DFT results

We ran transition-state theory on ωB97M-V//r²SCAN+rVV10 on the reaction C4H9O2* + H* → C4H10O2 at a full inhibitor layer of butanal (bound by butanal + H* → C4H9O*; 3.0 per nm²) on hydroxylated monoclinic ZrO2(-111), with 4.5 bridging OH per nm² (1.33 nm² cell) (remark: r2SCAN+rVV10 missed its lab check on layers' densities and losses; the reference surface relaxed to a lower form) and found that its log10 of the net rate per site in s⁻¹, ignoring competing reactions (150 °C) is -13.4, its log10 of the net rate per site in s⁻¹, ignoring competing reactions (250 °C) is -7.2, its log10 of the net rate per site in s⁻¹, ignoring competing reactions (350 °C) is -3.1 and its log10 of the net rate per site in s⁻¹, ignoring competing reactions (450 °C) is -0.1.
When In(EtCp) adsorbed on α-cristobalite SiO2(101) with 4.9 single silanols per nm² (non-dissociative adsorption, θ = 0.61 nm⁻²) is calculated with RPBE-D3//r²SCAN+rVV10 (remark: the same calculation in r2SCAN+rVV10 missed its lab check), the adsorption energy (negative if bound) is -0.69 eV.
When Ga on S's site in free-standing monolayer 2H-WS2 is calculated with r²SCAN+rVV10 + spin-orbit coupling (remark: such values missed their lab check), the transition level above valence band (-1/-2) is 2.31 eV, the transition level below conduction band (-1/-2) is -0.60 eV and the transition level relative to the vacuum level (-1/-2) is -3.41 eV.
We ran r2SCAN on an In atom (bonded to 6 O; 3.22 Å from the defect) at interstitial H (charge -1; as H on metal; nearest metals Ga at 1.7 Å, Zn at 1.8 Å, Zn at 2.6 Å, In at 3.0 Å and Ga at 3.1 Å) in amorphous InGaZnO4 (cooled at 270 K/ps) (remark: not checked against measurements; a learned potential made the glass; usually not the lowest form at this charge; without the cell's charged background, about 0.2 eV higher per unit of positive charge; with the core hole its sign may differ) and found that its initial-state In 1s binding-energy shift (relative to its element's mean in the defect-free film) is -0.05 eV and its initial-state In 1s binding-energy shift (relative to the same atom without the defect) is -0.06 eV.
We ran DD-PBE0 on F on O's site in amorphous In-Ga-Zn oxide (In:Ga:Zn = 5:1:6) (at an O site originally bonded to Zn at 1.91 Å, Zn at 1.93 Å, Zn at 1.94 Å, Zn at 1.98 Å) (remark: a learned potential made the glass; not checked against measurements; one site in one model) and found that its transition level below conduction band (+1/-1) is -0.24 eV.
When the Mo interstitial (Mo_{i}) in monoclinic hafnium oxide (P21/c) (charge +3, spin 1/2, about C1 symmetry, nucleus: Hf with 7 O at 2.06 to 2.21 Å, 2.89 Å from the atom with the most spin) is calculated with HSE06 (remark: hardly checked against measurements for such a metal; the isotropic part lacks core polarization), the isotropic ¹⁷⁷Hf hyperfine coupling a is -7.96 MHz and the axial ¹⁷⁷Hf hyperfine coupling b (A∥ = a + 2b) is 2.06 MHz.
When decohesion at a (10-10) layer of interstitial hydrogen atoms in aluminum nitride (P63mc) (wurtzite, 6.47 H atoms/nm² (1 per primitive surface cell), charge-neutral supercell, cleaved across an interlayer spacing of 1.79 Å, both faces terminated by Al and N) is calculated with r2SCAN (remark: not checked against measurements), the change in the rigid work of separation per H atom (from the pure crystal's) is -1.13 eV, the peak traction (in rigid separation) is 38.1 GPa and the relative change in the peak traction (from the pure crystal's) is -14.5 %.
When an O atom (bonded to 2 Ga; to 2 Ga and 1 Zn without the defect; 2.49 Å from the defect) at an O vacancy holding two H (charge +2; as one H on metal and a hydroxyl; the missing O was bonded to 3 Ga; nearest metals Ga at 1.6 Å, Ga at 2.0 Å, Ga at 2.7 Å, Ga at 3.4 Å and Ga at 3.4 Å) in amorphous Ga-Zn oxide (Ga:Zn = 2:1) is calculated with r2SCAN (remark: not checked against measurements; a learned potential made the glass; includes a lasting rearrangement of the glass; without the cell's charged background, about 0.2 eV higher per unit of positive charge; with the core hole its sign may differ), the initial-state O 1s binding-energy shift (relative to its element's mean in the defect-free film) is -0.48 eV and the initial-state O 1s binding-energy shift (relative to the same atom without the defect) is -0.02 eV.
When the gas-phase dissociation dmae → (CH3)2NCH2CH2 + O (parent molecule: 2-dimethylaminoethoxyl radical) is calculated with B2GP-PLYP-D3(BJ)//ωB97X-D3(BJ) (remark: not checked against measurements), the bond dissociation energy at 0 K is 3.81 eV.
We ran TASK on O vacancy in the vicinity of the a-In3GaZn2O8/a-Al2O3 interface (layer: amorphous Al2O3, distance from interface 2: 1.4 Å, bonded atoms: 3 Al) (remark: one site in one model; shallow levels aren't counted; a nearby site is lower; a lower state of another sort isn't counted; includes a wider rearrangement of the stack; a lower structure may be missing) and found that its stable charge with the Fermi level at the VBM of amorphous In3GaZn2O8 is 2 e and its stable charge with the Fermi level at the CBM of amorphous In3GaZn2O8 is 0.00 e.
When the Sn-substituted Σ5 (310)[001] STGB (Al site) of CsCl-type NiAl (segregant areal density 1.29 nm^-2) is calculated with r²SCAN + Landauer transport (remark: this method missed its lab check on pure metals' clean boundaries; may not be converged), the specific resistance added to the clean boundary's is 0.039 fΩ m², the specific resistance is 0.614 fΩ m², the mean electron reflection probability is 38.1 % and the Landauer conductance per area is 0.6198 ×10¹⁵ S/m².
When the CsCl-type IrAl(110) / about 10 Å of melt-quenched TiN / CsCl-type IrAl(110) junction (average of 3 small cells, bottom to top, close-packed directions parallel) is calculated with r2SCAN (remark: this method missed its lab check; a learned potential made the glass), the rigid work of separation (at the weakest rigid cut) is 3.32 J/m² and the relaxed work of separation (at the weakest rigid cut) is 2.19 J/m².
We ran ωB97M-V/SMD//B3LYP-D4 on the third intermediate in the aqueous cleavage of the Si-N bond of Si(NH2)2F-NHSiH3 (a cluster model of silicon nitride) by acetic acid (3 further explicit waters, etchant at 1 mol/L, associative path; at this point: adduct) and found that its Si-N Wiberg bond order (bond to the leaving group) is 0.82, its intrinsic atomic orbital charge on the central Si is 1.83 e, its intrinsic atomic orbital charge on the leaving N is -1.18 e and its Si-O Wiberg bond order (new bond) is 0.76.
When a free-standing 1.26 nm diameter [110] nanowire of MoSi2 (I4/mmm) (42 atoms per repeat, as Mo14Si28, 300 K, current along the wire, by projection on atomic spheres) is calculated with r2SCAN (remark: magnetic here, unlike the bulk, perhaps spuriously; functionals differ widely on its moments; its moments gain little, and may vanish with more k-points), the share of the ballistic conductance (on the undercoordinated atoms) is 84.0 %.
When the reaction Ru(tmm)(CO)3 → Ru(tmm)(CO)2* + CO (Ru(tmm)(CO)3 = tricarbonyl(trimethylenemethane)ruthenium) at a full inhibitor layer of (dimethylamino)trimethylsilane (bound by SiMe3(NMe2) + H* → SiC3H9* + C2H7N; 2.0 per nm²), less one molecule per cell, on β-Si3N4(0001) surface with OH and NH densities of 6.0 and 6.0 nm⁻², respectively (1.50 nm² slab cell, gas phase at 10 Pa) is calculated with transition-state theory on r²SCAN+rVV10 (remark: not checked against measurements; an unconfirmed saddle; the slab has a lower form; with estimated vibrations), the Arrhenius activation energy of the reaction from the adsorbed state (250 °C) is 1.69 eV, the log10 of the prefactor of the reaction from the adsorbed state in s⁻¹ (250 °C) is 13.6, the log10 of the rate constant of the reaction from the adsorbed state in s⁻¹ (250 °C) is -2.7, the log10 of the reverse rate constant in s⁻¹ (250 °C) is 8.8 and the log10 of the reaction probability per collision (250 °C) is -14.6.
When the Mo_4 cluster on fluorinated α-Al2O3(0001) (15.3 bridging F/nm²) (lowest in energy among the flat-lying isomers) is calculated with r²SCAN+rVV10 (remark: the flat form isn't level), the shortest Mo-Mo distance within the cluster is 2.10 Å, the shortest distance to a surface F atom is 2.80 Å, the net Bader charge on the cluster is 0.13 e, the net Hirshfeld spin moment on the cluster is 0.0 μB and the adhesion energy against the free cluster frozen in this shape (positive if bound) is 0.53 eV.
When gaseous InEt2Cl (name: chlorodiethylindium) is calculated with ωB97M-V//ωB97X-D3(BJ), the change in the cation's energy on relaxing from the neutral's geometry is -0.78 eV.
We ran r²SCAN + transition-state theory with a kT/h prefactor on regular Zr–O bond near the interface between amorphous SiO2 and amorphous ZrO2 on top of it (2.1 Å into the amorphous ZrO2 from interface 1, total charge 0, reaction: Zr-O + H2O → Zr-OH + H-O) (remark: one path at one site in one model; the bonds that change differ from those named; an end point may not be fully relaxed; may include a change elsewhere in the stack; more than one step, with one saddle converged; not checked against measurements) and found that its log10 of the zero-point-corrected forward rate per second (at 125 °C) is -9.1 and its log10 of the zero-point-corrected forward rate per second (at 400 °C) is 0.1.
When the reaction SO2Cl2(g) → SO2Cl(g) + Cl(g) is calculated with B2GP-PLYP-D3(BJ)//ωB97X-D3(BJ) (remark: not checked against measurements), the bond dissociation energy at 0 K is 2.44 eV.
We ran rev-vdW-DF2 on HCOOH adsorbed on Mo(321) (remark: this method missed its lab check) and found that its adsorption energy (negative if bound) is -1.76 eV and its formation energy (against H2O(g), CH4(g) and H2(g)) is 0.21 eV.
When Nb on Al's site in zinc-blende AlAs (F-43m) is calculated with G0W0 from r²SCAN + r²SCAN relaxation energies (remark: less sure for a partly filled d or f shell; a charge may not be stable; not converged with the cell's size; not checked against measurements), the transition level above valence band (+2/+1) is 0.46 eV.
When the reaction Si-H* + RuCpEt(CO)2 → Si-RuEt(CO)2* + CpH (RuCpEt(CO)2 = dicarbonyl(cyclopentadienyl)(ethyl)ruthenium) on Si(100)-(2×1) with H-Si-Si-H surface dimers (one H per dimer atom) (A = 1.18 nm² per cell) is calculated with HSE06-D3(BJ)//r²SCAN+rVV10 (remark: r2SCAN+rVV10 missed its lab check on barriers), the activation barrier (from the adsorbed state) is 1.86 eV and the transition-state energy (relative to the separated reactants) is 1.23 eV.
We ran ωB97M-V//ωB97X-D3(BJ) on gaseous SiCl2(NHtBu) (name: (tert-butylamido)dichlorosilicon) and found that its change in the cation's energy on relaxing from the neutral's geometry is -1.37 eV and its change in the anion's energy on relaxing from the neutral's geometry is -1.08 eV.
When the gas-phase reaction Al(OMe)3 + H2S → Al(OMe)2(SH) + MeOH is calculated with ωB97M(2)//PBE0-D3(BJ) (remark: not checked against measurements), the reaction enthalpy at 298 K is 21.4 kJ/mol.